Relaxed structures from a DFT study of Te on As's site in GaAs (F-43m)

They can include metastable forms and reference structures, such as a clean host or a free molecule. Learned potentials proposed many of the starting structures, and made any amorphous part.

A periodic cell (As127Ga128Te, charge +1), relaxed in HSE06:
256
Lattice="-11.3671 11.3671 11.3671 11.3671 -11.3671 11.3671 11.3671 11.3671 -11.3671" pbc="T T T"
Ga 11.362 11.362 -11.357
Ga 11.367 8.524 -8.523
Ga 8.524 11.367 -8.523
As 7.115 7.116 -7.106
As 12.788 7.105 -7.104
As 9.949 9.949 -7.105
As 7.104 12.788 -7.104
Ga 5.708 5.708 -5.674
Ga 11.369 5.685 -5.683
Ga 17.047 5.684 -5.686
Ga 8.532 8.533 -5.681
Ga 5.684 11.369 -5.683
Ga 5.684 17.047 -5.686
As 7.111 4.266 -4.259
As 4.266 7.111 -4.259
As 9.948 7.106 -4.263
As 7.105 9.948 -4.263
Ga 11.369 2.842 -2.841
Ga 17.047 2.84 -2.841
Ga 5.708 2.851 -2.817
Ga 2.851 5.708 -2.817
Ga 8.531 5.688 -2.837
Ga 14.211 5.676 -2.849
Ga 5.688 8.532 -2.837
Ga 11.369 8.525 -2.845
Ga 2.842 11.369 -2.841
Ga 8.525 11.37 -2.845
Ga 5.676 14.211 -2.849
Ga 2.839 17.047 -2.841
As 1.421 1.421 -1.406
As 7.115 1.419 -1.41
As 12.788 1.421 -1.421
As 18.46 1.423 -1.41
As 4.266 4.266 -1.414
As 9.948 4.262 -1.42
As 15.629 4.261 -1.422
As 1.418 7.116 -1.41
As 7.106 7.106 -1.419
As 12.786 7.094 -1.432
As 4.262 9.948 -1.42
As 9.945 9.945 -1.424
As 1.421 12.788 -1.421
As 7.093 12.786 -1.432
As 4.261 15.629 -1.422
As 1.423 18.46 -1.409
Ga 5.684 0.002 0.004
Ga 11.367 0.002 -0.001
Ga 17.043 -0.002 0.007
Ga 2.847 2.847 0.01
Ga 8.532 2.844 0.007
Ga 14.209 2.84 -0.001
Ga 19.892 2.84 0.004
Ga 0.002 5.684 0.004
Ga 5.688 5.688 0.006
Ga 11.369 5.68 0
Ga 2.844 8.533 0.007
Ga 8.526 8.526 0.001
Ga 14.218 8.501 -0.024
Ga 0.002 11.367 -0.001
Ga 5.679 11.369 0
Ga 2.839 14.209 -0.001
Ga 8.501 14.218 -0.024
Ga -0.002 17.043 0.008
Ga 2.839 19.892 0.004
As 1.421 -1.422 1.424
As 7.103 -1.419 1.422
As 12.788 -1.418 1.42
As 18.47 -1.42 1.423
As -1.422 1.421 1.424
As 4.263 1.421 1.424
As 9.949 1.421 1.424
As 15.627 1.422 1.424
As 1.421 4.264 1.424
As 7.105 4.262 1.423
As 12.788 4.26 1.42
As -1.419 7.103 1.422
As 4.262 7.106 1.423
As 9.944 7.101 1.42
As 15.633 7.098 1.418
As 1.42 9.949 1.424
As 7.101 9.945 1.42
As 12.775 9.916 1.39
As -1.418 12.788 1.42
As 4.26 12.788 1.42
As 9.915 12.776 1.39
As 1.421 15.627 1.424
As 7.098 15.633 1.417
As -1.421 18.47 1.423
Ga 5.676 -2.834 2.84
Ga 11.362 -2.832 2.837
Ga 17.051 -2.838 2.844
Ga 2.84 0.002 2.843
Ga 8.524 0.002 2.842
Ga 14.207 0.002 2.843
Ga 0.001 2.84 2.843
Ga 5.684 2.842 2.844
Ga 11.368 2.841 2.843
Ga 17.051 2.84 2.842
Ga -2.835 5.676 2.84
Ga 2.842 5.685 2.844
Ga 8.525 5.68 2.844
Ga 14.214 5.674 2.837
Ga 0.002 8.524 2.842
Ga 5.679 8.525 2.844
Ga 11.371 8.504 2.846
Ga -2.833 11.362 2.837
Ga 2.84 11.369 2.843
Ga 8.503 11.371 2.846
Ga 0.001 14.207 2.843
Ga 5.674 14.214 2.837
Ga -2.838 17.051 2.844
Ga 2.839 17.052 2.842
As 7.093 -4.251 4.265
As 12.788 -4.248 4.263
As 4.26 -1.418 4.263
As 9.945 -1.418 4.263
As 15.631 -1.418 4.263
As 1.421 1.421 4.263
As 7.104 1.421 4.263
As 12.788 1.421 4.263
As -1.418 4.26 4.263
As 4.26 4.26 4.262
As 9.945 4.26 4.263
As 15.631 4.26 4.263
As -4.252 7.093 4.265
As 1.421 7.105 4.263
As 7.093 7.093 4.261
As 12.788 7.09 4.263
As -1.418 9.945 4.263
As 4.26 9.945 4.263
As 9.915 9.915 4.251
As -4.248 12.788 4.263
As 1.421 12.788 4.263
As 7.09 12.788 4.263
As -1.418 15.631 4.263
As 4.26 15.631 4.263
Ga 11.371 -5.662 5.68
Ga 2.842 -2.843 5.682
Ga 8.525 -2.838 5.681
Ga 14.214 -2.832 5.689
Ga 0.001 0.002 5.682
Ga 5.684 0 5.682
Ga 11.368 0.001 5.682
Ga -2.843 2.842 5.682
Ga 2.84 2.84 5.682
Ga 8.524 2.84 5.684
Ga 14.207 2.841 5.682
Ga -0.001 5.685 5.682
Ga 5.676 5.676 5.686
Ga 11.362 5.674 5.689
Ga -2.838 8.525 5.681
Ga 2.839 8.525 5.684
Ga 8.5 8.501 5.693
Ga 14.205 8.504 5.68
Ga -5.662 11.371 5.68
Ga 0.001 11.369 5.682
Ga 5.674 11.362 5.689
Ga -2.833 14.214 5.689
Ga 2.84 14.208 5.682
Ga 8.503 14.205 5.68
Ga 11.235 11.236 5.815
As 7.101 -7.103 7.106
As 12.775 -7.074 7.136
As 4.262 -4.264 7.103
As 9.945 -4.259 7.106
As 1.421 -1.422 7.102
As 7.105 -1.42 7.103
As 12.788 -1.418 7.106
As -1.422 1.421 7.102
As 4.263 1.421 7.102
As 9.949 1.421 7.102
As 15.627 1.42 7.102
As -4.264 4.262 7.103
As 1.421 4.264 7.102
As 7.103 4.261 7.104
As 12.788 4.26 7.106
As -7.103 7.101 7.106
As -1.42 7.106 7.103
As 4.261 7.104 7.104
As 9.942 7.098 7.108
As -4.26 9.945 7.106
As 1.421 9.949 7.102
As 7.098 9.943 7.108
As 12.8 9.915 7.136
As -7.074 12.776 7.136
As -1.418 12.788 7.106
As 4.26 12.788 7.106
As 9.915 12.8 7.135
As 1.42 15.627 7.102
Ga 11.371 -8.529 8.547
Ga 8.526 -5.684 8.524
Ga 5.688 -2.846 8.519
Ga 11.369 -2.838 8.526
Ga 2.847 -0.005 8.516
Ga 8.532 -0.002 8.518
Ga -0.005 2.847 8.516
Ga 5.684 2.84 8.522
Ga 11.367 2.84 8.527
Ga -2.846 5.688 8.519
Ga 2.839 5.684 8.522
Ga 8.521 5.677 8.53
Ga -5.685 8.526 8.525
Ga -0.002 8.533 8.518
Ga 5.677 8.521 8.53
Ga -8.529 11.371 8.547
Ga -2.838 11.37 8.526
Ga 2.839 11.367 8.526
Ga 11.357 8.501 8.55
Ga 8.5 11.358 8.55
As 9.944 -7.103 9.95
As 7.106 -4.264 9.945
As 4.266 -1.424 9.94
As 9.948 -1.42 9.945
As 1.421 1.421 9.932
As 7.115 1.423 9.935
As -1.425 4.266 9.94
As 4.264 4.264 9.943
As 9.947 4.261 9.948
As -4.265 7.107 9.944
As 1.423 7.116 9.935
As 7.102 7.103 9.948
As -7.103 9.945 9.95
As -1.42 9.948 9.945
As 4.261 9.947 9.947
As 9.942 9.943 9.953
Ga 0.004 0.004 11.346
Ga 5.708 -0.009 11.343
Ga 2.838 2.838 11.346
Ga -0.01 5.708 11.343
Ga 5.688 -5.69 11.363
Ga 8.531 -2.846 11.363
Ga 8.529 2.839 11.367
Ga -5.69 5.688 11.363
Ga 5.682 5.683 11.368
Ga -2.846 8.532 11.363
Ga 2.839 8.529 11.367
Ga 8.521 8.521 11.374
As 7.105 -7.106 12.789
As 7.111 -1.424 12.785
As 4.293 1.433 12.757
As 1.433 4.294 12.757
As 7.107 4.264 12.787
As -7.106 7.106 12.789
As -1.425 7.111 12.785
As 4.264 7.108 12.787
Ga 2.973 -0.132 14.078
Ga -0.132 2.974 14.077
Ga 5.708 -2.866 14.2
Ga 5.705 2.838 14.213
Ga -2.867 5.708 14.2
Ga 2.838 5.705 14.213
As 4.293 -1.452 15.642
Te 1.421 1.421 15.63
As -1.452 4.294 15.642
As 4.293 4.294 15.618
Ga 2.973 2.973 17.183

A periodic cell (As127Ga128Te, charge +1), relaxed in DD-r2SCAN (8.6% exact exchange):
256
Lattice="-11.3151 11.3151 11.3151 11.3151 -11.3151 11.3151 11.3151 11.3151 -11.3151" pbc="T T T"
Ga 11.309 11.31 -11.305
As 12.728 9.9 -9.897
As 9.899 12.729 -9.897
Ga 11.314 8.485 -8.484
Ga 8.484 11.315 -8.484
As 7.082 7.083 -7.074
As 12.728 7.072 -7.071
As 9.903 9.904 -7.072
As 7.071 12.729 -7.071
Ga 11.316 5.658 -5.657
Ga 16.967 5.658 -5.659
Ga 8.493 8.494 -5.655
Ga 5.657 11.317 -5.657
Ga 5.681 5.682 -5.648
As 7.077 4.247 -4.239
As 18.382 4.245 -4.241
As 4.246 7.078 -4.239
As 9.901 7.073 -4.243
As 15.556 7.071 -4.244
As 7.072 9.902 -4.243
As 7.07 15.557 -4.244
As 4.243 18.384 -4.241
Ga 5.681 2.838 -2.803
Ga 11.316 2.829 -2.827
Ga 16.967 2.826 -2.828
Ga 14.145 5.65 -2.836
Ga 2.837 5.682 -2.803
Ga 8.491 5.662 -2.824
Ga 5.661 8.492 -2.824
Ga 11.316 8.486 -2.832
Ga 2.828 11.317 -2.827
Ga 8.485 11.317 -2.832
Ga 5.649 14.146 -2.836
As 1.413 1.414 -1.4
As 7.082 1.412 -1.403
As 12.728 1.414 -1.414
As 18.374 1.416 -1.402
As 4.246 4.247 -1.407
As 9.901 4.242 -1.413
As 15.556 4.241 -1.415
As 1.411 7.083 -1.402
As 7.073 7.074 -1.412
As 12.726 7.06 -1.425
As 4.241 9.902 -1.413
As 9.898 9.899 -1.417
As 1.413 12.729 -1.414
As 7.059 12.727 -1.425
As 4.24 15.557 -1.415
As 1.415 18.376 -1.403
Ga 5.657 0.002 0.004
Ga 11.314 0.002 0
Ga 16.964 -0.002 0.008
Ga 2.833 2.834 0.01
Ga 8.493 2.831 0.008
Ga 14.143 2.827 0
Ga 19.8 2.826 0.004
Ga 0.001 5.658 0.004
Ga 5.661 5.662 0.007
Ga 11.316 5.654 0
Ga 16.976 5.651 -0.004
Ga 2.83 8.494 0.008
Ga 8.486 8.487 0.001
Ga 14.152 8.461 -0.025
Ga 0.001 11.315 0
Ga 5.652 11.317 0
Ga 2.825 14.144 0
Ga 8.46 14.153 -0.025
Ga -0.003 16.965 0.008
Ga 5.65 16.977 -0.004
Ga 2.825 19.801 0.004
As 7.07 -1.413 1.416
As 12.728 -1.412 1.414
As 18.385 -1.414 1.417
As 4.243 1.414 1.418
As 9.903 1.414 1.418
As 15.554 1.415 1.418
As 1.413 4.244 1.418
As 7.072 4.242 1.417
As 12.728 4.24 1.414
As -1.414 7.071 1.416
As 4.241 7.073 1.417
As 9.898 7.068 1.413
As 15.561 7.065 1.411
As 1.413 9.904 1.418
As 7.067 9.899 1.413
As 12.716 9.869 1.384
As -1.413 12.729 1.414
As 4.239 12.73 1.414
As 9.868 12.717 1.384
As 1.414 15.555 1.418
As 7.064 15.562 1.411
As -1.415 18.386 1.417
Ga 5.649 -2.821 2.827
Ga 11.309 -2.82 2.824
Ga 16.972 -2.825 2.832
Ga 2.826 0.001 2.831
Ga 8.484 0.002 2.829
Ga 14.141 0.001 2.831
Ga 0 2.827 2.831
Ga 5.657 2.829 2.831
Ga 11.315 2.827 2.831
Ga 16.972 2.827 2.829
Ga 14.148 5.648 2.824
Ga -2.823 5.65 2.827
Ga 2.828 5.658 2.831
Ga 8.485 5.654 2.831
Ga 0.001 8.485 2.829
Ga 5.652 8.486 2.832
Ga 11.318 8.465 2.833
Ga -2.821 11.31 2.824
Ga 2.826 11.317 2.831
Ga 8.464 11.319 2.833
Ga 0 14.142 2.831
Ga 5.647 14.149 2.824
Ga -2.826 16.973 2.832
Ga 2.825 16.973 2.829
As 7.059 -4.232 4.246
As 12.728 -4.229 4.244
As 4.239 -1.411 4.244
As 9.899 -1.412 4.243
As 15.558 -1.412 4.244
As 1.413 1.414 4.244
As 7.071 1.414 4.244
As 12.728 1.414 4.244
As -1.412 4.24 4.244
As 4.239 4.24 4.243
As 9.899 4.24 4.244
As 15.558 4.24 4.243
As -4.233 7.06 4.246
As 1.413 7.072 4.244
As 7.059 7.06 4.241
As 12.728 7.058 4.244
As -1.413 9.9 4.243
As 4.239 9.9 4.244
As 9.868 9.869 4.232
As -4.23 12.729 4.244
As 1.413 12.729 4.244
As 7.056 12.729 4.244
As -1.413 15.559 4.244
As 4.239 15.559 4.243
Ga 11.318 -5.636 5.654
Ga 2.828 -2.83 5.656
Ga 8.485 -2.825 5.656
Ga 14.148 -2.82 5.663
Ga 0 0.001 5.657
Ga 5.657 0 5.656
Ga 11.315 0.001 5.656
Ga -2.831 2.829 5.656
Ga 2.826 2.827 5.657
Ga 8.484 2.826 5.658
Ga 14.141 2.827 5.656
Ga 5.649 5.65 5.66
Ga 11.309 5.648 5.663
Ga -0.002 5.658 5.656
Ga 16.972 5.653 5.656
Ga -2.826 8.486 5.656
Ga 2.825 8.485 5.658
Ga 8.46 8.461 5.667
Ga 14.139 8.465 5.654
Ga -5.637 11.319 5.654
Ga 0 11.316 5.657
Ga 5.647 11.31 5.663
Ga -2.821 14.149 5.663
Ga 2.826 14.142 5.656
Ga 8.464 14.14 5.654
Ga 11.181 11.183 5.79
As 12.716 -7.041 7.104
As 9.898 -4.24 7.074
As 1.413 -1.415 7.07
As 7.072 -1.414 7.071
As 12.728 -1.412 7.073
As -1.416 1.414 7.07
As 4.243 1.414 7.07
As 9.903 1.415 7.069
As 15.554 1.414 7.069
As 1.413 4.244 7.07
As 7.07 4.241 7.072
As 12.728 4.24 7.073
As -1.415 7.073 7.071
As 4.24 7.071 7.072
As 9.896 7.065 7.076
As -4.241 9.899 7.074
As 1.414 9.904 7.069
As 7.064 9.897 7.076
As 12.74 9.869 7.104
As -7.042 12.717 7.104
As -1.413 12.73 7.073
As 4.239 12.729 7.073
As 9.868 12.741 7.104
As 1.413 15.555 7.069
Ga 11.317 -8.49 8.508
Ga 8.486 -5.659 8.486
Ga 5.661 -2.833 8.48
Ga 11.316 -2.825 8.487
Ga 2.833 -0.005 8.478
Ga 8.493 -0.002 8.479
Ga -0.006 2.834 8.478
Ga 5.657 2.826 8.483
Ga 11.314 2.827 8.488
Ga -2.835 5.662 8.481
Ga 2.825 5.658 8.483
Ga 8.481 5.651 8.491
Ga 14.14 5.654 8.487
Ga -5.66 8.487 8.486
Ga -0.003 8.494 8.479
Ga 5.65 8.482 8.491
Ga 11.304 8.461 8.512
Ga -8.491 11.319 8.508
Ga -2.826 11.317 8.487
Ga 2.825 11.315 8.488
Ga 8.46 11.306 8.512
As 9.898 -7.07 9.905
As 7.073 -4.245 9.899
As 4.246 -1.418 9.895
As 9.901 -1.414 9.9
As 1.413 1.414 9.887
As 7.082 1.416 9.89
As -1.419 4.247 9.895
As 4.243 4.244 9.898
As 9.9 4.241 9.902
As -4.246 7.074 9.899
As 1.415 7.083 9.89
As 7.069 7.07 9.903
As -7.072 9.899 9.904
As -1.415 9.902 9.9
As 4.24 9.901 9.902
As 9.896 9.897 9.908
Ga 8.491 -2.833 11.311
Ga 0.002 0.004 11.294
Ga 5.681 -0.01 11.29
Ga 2.824 2.825 11.294
Ga 8.489 2.826 11.315
Ga -0.011 5.682 11.29
Ga 5.655 5.656 11.316
Ga -2.834 8.492 11.311
Ga 2.825 8.49 11.315
Ga 8.481 8.482 11.322
As 7.072 -7.074 12.731
As 7.077 -1.418 12.726
As 4.273 1.426 12.699
As 7.074 4.245 12.728
As 1.425 4.274 12.699
As -7.075 7.073 12.731
As -1.419 7.078 12.726
As 4.243 7.075 12.728
Ga 2.96 -0.133 14.012
Ga -0.134 2.961 14.012
Ga 5.681 -2.854 14.135
Ga 5.678 2.825 14.148
Ga -2.855 5.682 14.135
Ga 2.824 5.679 14.148
As 4.273 4.274 15.547
As 4.273 -1.446 15.571
Te 1.413 1.414 15.559
As -1.447 4.274 15.571
Ga 2.96 2.961 17.105

A periodic cell (As127Ga128Te, charge +1), relaxed in r2SCAN:
256
Lattice="-11.3357 11.3357 11.3357 11.3357 -11.3357 11.3357 11.3357 11.3357 -11.3357" pbc="T T T"
Ga 11.329 11.33 -11.326
As 12.751 9.918 -9.915
As 9.917 12.752 -9.915
Ga 11.334 8.501 -8.499
Ga 8.5 11.335 -8.499
As 7.095 7.096 -7.087
As 12.751 7.085 -7.084
As 9.921 9.922 -7.085
As 7.084 12.753 -7.084
Ga 5.692 5.693 -5.658
Ga 11.337 5.669 -5.667
Ga 16.998 5.668 -5.67
Ga 8.508 8.509 -5.665
Ga 5.668 11.338 -5.667
As 9.919 7.086 -4.251
As 15.585 7.084 -4.252
As 7.085 9.92 -4.251
As 7.082 15.586 -4.252
As 7.09 4.255 -4.247
As 18.416 4.252 -4.249
As 4.253 7.091 -4.247
As 4.251 18.417 -4.249
Ga 5.692 2.843 -2.808
Ga 11.337 2.834 -2.833
Ga 16.998 2.831 -2.833
Ga 2.842 5.693 -2.808
Ga 8.507 5.672 -2.829
Ga 14.171 5.66 -2.841
Ga 5.671 8.508 -2.829
Ga 11.337 8.501 -2.837
Ga 2.833 11.338 -2.833
Ga 8.5 11.338 -2.837
Ga 5.659 14.172 -2.841
As 1.416 1.417 -1.402
As 7.095 1.415 -1.405
As 12.751 1.417 -1.416
As 18.408 1.419 -1.405
As 15.585 4.249 -1.418
As 4.253 4.255 -1.41
As 9.919 4.25 -1.415
As 1.414 7.096 -1.405
As 7.085 7.087 -1.415
As 12.749 7.073 -1.428
As 4.249 9.92 -1.415
As 9.916 9.917 -1.42
As 1.416 12.753 -1.417
As 7.072 12.75 -1.428
As 4.248 15.586 -1.418
As 1.418 18.409 -1.405
Ga 5.667 0.002 0.004
Ga 11.334 0.002 0
Ga 16.995 -0.002 0.008
Ga 2.838 2.839 0.01
Ga 8.508 2.836 0.008
Ga 14.169 2.832 0
Ga 19.836 2.831 0.004
Ga 0.001 5.668 0.004
Ga 5.671 5.672 0.007
Ga 11.337 5.664 0
Ga 17.007 5.661 -0.004
Ga 2.835 8.509 0.008
Ga 8.501 8.503 0.001
Ga 14.178 8.476 -0.025
Ga 0.001 11.335 0
Ga 5.663 11.338 0
Ga 2.831 14.17 0
Ga 8.475 14.179 -0.025
Ga -0.003 16.996 0.008
Ga 5.66 17.008 -0.004
Ga 2.83 19.837 0.004
As 7.082 -1.415 1.418
As 12.751 -1.414 1.416
As 18.418 -1.416 1.419
As 4.251 1.417 1.42
As 9.921 1.416 1.421
As 15.582 1.417 1.421
As 12.752 4.248 1.416
As 1.416 4.252 1.42
As 7.085 4.25 1.419
As -1.416 7.084 1.418
As 4.249 7.086 1.419
As 9.916 7.081 1.416
As 15.589 7.078 1.414
As 1.415 9.922 1.421
As 7.08 9.917 1.416
As 12.739 9.887 1.386
As 9.886 12.74 1.386
As -1.415 12.752 1.416
As 4.247 12.753 1.417
As 1.416 15.583 1.42
As 7.077 15.59 1.414
As -1.418 18.419 1.419
Ga 5.659 -2.826 2.832
Ga 11.329 -2.825 2.829
Ga 17.003 -2.83 2.837
Ga 2.831 0.001 2.836
Ga 8.5 0.002 2.834
Ga 14.167 0.001 2.836
Ga 0 2.832 2.836
Ga 5.668 2.834 2.837
Ga 11.336 2.832 2.836
Ga 17.003 2.832 2.834
Ga -2.828 5.66 2.832
Ga 2.833 5.669 2.837
Ga 8.5 5.664 2.837
Ga 14.174 5.658 2.829
Ga 0.001 8.501 2.834
Ga 5.663 8.501 2.837
Ga 11.338 8.48 2.838
Ga -2.826 11.33 2.829
Ga 2.831 11.337 2.836
Ga 8.479 11.339 2.838
Ga 0 14.168 2.836
Ga 5.657 14.175 2.829
Ga -2.831 17.004 2.837
Ga 2.831 17.004 2.834
As 7.072 7.073 4.249
As 9.886 9.887 4.239
As 7.072 -4.239 4.254
As 12.751 -4.237 4.251
As 4.247 -1.414 4.252
As 9.917 -1.414 4.251
As 15.586 -1.414 4.252
As 1.416 1.417 4.251
As 7.084 1.417 4.251
As 12.751 1.417 4.251
As -1.415 4.248 4.252
As 4.247 4.248 4.251
As 9.917 4.248 4.251
As 15.586 4.248 4.251
As -4.241 7.073 4.254
As 1.416 7.085 4.251
As 12.751 7.07 4.251
As -1.415 9.918 4.251
As 4.247 9.918 4.251
As -4.238 12.753 4.251
As 1.416 12.753 4.251
As 7.069 12.753 4.251
As -1.415 15.587 4.251
As 4.247 15.587 4.251
Ga 11.338 -5.646 5.665
Ga 2.833 -2.835 5.666
Ga 8.5 -2.83 5.666
Ga 14.174 -2.825 5.673
Ga 0 0.001 5.667
Ga 5.668 0 5.666
Ga 11.336 0.001 5.667
Ga -2.836 2.834 5.666
Ga 2.831 2.832 5.667
Ga 8.5 2.832 5.669
Ga 14.167 2.833 5.667
Ga -0.002 5.669 5.666
Ga 5.659 5.66 5.67
Ga 11.329 5.658 5.673
Ga 17.003 5.664 5.666
Ga -2.831 8.501 5.666
Ga 2.83 8.501 5.669
Ga 8.475 8.477 5.678
Ga 14.164 8.48 5.665
Ga -5.648 11.339 5.665
Ga 0 11.337 5.667
Ga 5.657 11.33 5.673
Ga -2.826 14.175 5.673
Ga 2.831 14.168 5.667
Ga 8.479 14.166 5.665
Ga 11.201 11.203 5.801
As 12.739 -7.053 7.117
As 9.916 -4.248 7.087
As 1.416 -1.418 7.082
As 7.085 -1.417 7.083
As 12.752 -1.414 7.086
As -1.419 1.417 7.082
As 4.251 1.417 7.082
As 9.921 1.417 7.082
As 15.582 1.416 7.082
As 7.082 4.249 7.085
As 12.751 4.248 7.086
As 1.416 4.252 7.082
As -1.418 7.086 7.084
As 4.248 7.084 7.085
As 9.914 7.078 7.089
As -4.249 9.917 7.087
As 1.416 9.922 7.082
As 7.077 9.915 7.089
As 12.763 9.887 7.117
As -7.054 12.741 7.117
As -1.415 12.753 7.086
As 4.247 12.752 7.086
As 9.886 12.765 7.117
As 1.415 15.583 7.082
Ga 11.338 -8.506 8.524
Ga 8.501 -5.669 8.501
Ga 5.671 -2.839 8.496
Ga 11.337 -2.83 8.503
Ga 2.838 -0.005 8.493
Ga 8.508 -0.002 8.495
Ga -0.006 2.839 8.493
Ga 5.667 2.831 8.498
Ga 11.334 2.832 8.503
Ga -2.84 5.672 8.496
Ga 2.83 5.668 8.498
Ga 8.496 5.661 8.507
Ga 14.166 5.664 8.503
Ga -5.67 8.503 8.501
Ga -0.003 8.509 8.495
Ga 5.66 8.497 8.507
Ga 11.325 8.477 8.527
Ga -8.507 11.339 8.524
Ga -2.831 11.338 8.503
Ga 2.83 11.335 8.503
Ga 8.475 11.326 8.527
As 9.916 -7.083 9.923
As 7.085 -4.253 9.917
As 4.253 -1.421 9.912
As 9.919 -1.416 9.918
As 1.416 1.417 9.905
As 7.095 1.419 9.908
As 9.918 4.249 9.92
As -1.422 4.254 9.913
As 4.251 4.252 9.916
As -4.254 7.087 9.917
As 1.418 7.096 9.908
As 7.082 7.083 9.921
As -7.084 9.917 9.923
As -1.418 9.92 9.918
As 4.248 9.919 9.92
As 9.914 9.915 9.926
Ga 8.507 -2.839 11.332
Ga 0.003 0.004 11.315
Ga 5.692 -0.01 11.311
Ga 2.829 2.83 11.315
Ga 8.504 2.831 11.336
Ga -0.011 5.693 11.311
Ga 5.666 5.667 11.337
Ga -2.84 8.508 11.332
Ga 2.83 8.505 11.336
Ga 8.496 8.497 11.342
As 7.09 -1.421 12.749
As 4.281 1.429 12.721
As 1.428 4.282 12.721
As -1.422 7.091 12.749
As 7.085 -7.087 12.754
As 7.087 4.252 12.751
As -7.088 7.086 12.754
As 4.251 7.088 12.752
Ga 2.966 -0.133 14.037
Ga -0.134 2.967 14.037
Ga 5.692 -2.859 14.161
Ga 5.688 2.83 14.174
Ga -2.86 5.693 14.161
Ga 2.829 5.689 14.174
As 4.281 -1.449 15.599
Te 1.416 1.417 15.587
As -1.45 4.283 15.599
As 4.281 4.283 15.575
Ga 2.966 2.967 17.137
